Computed values

a Si dangling bond (backed by three O) near the interface of SiO2 on Si(001) (model 3), 3.6 Å into the amorphous SiO2 from interface 2
functional: DFT-HSE06
remark: one site in one model; shallow levels aren't counted
stable charge with the Fermi level at the VBM of Si: 1 e
stable charge with the Fermi level at the CBM of Si: 0.00 e